Calculated properties

1. CuHg2GaTe4 [I-4]: r2SCAN E_form -0.27 eV atom⁻¹
2. Sn2CdPb3Se6 [Amm2]: PBEsol E_form -0.48 eV atom⁻¹
3. Mo5HfGe2 [P-4m2]: r2SCAN E_form -0.21 eV atom⁻¹
4. InBNP [P3m1]: PBEsol E_form -0.20 eV atom⁻¹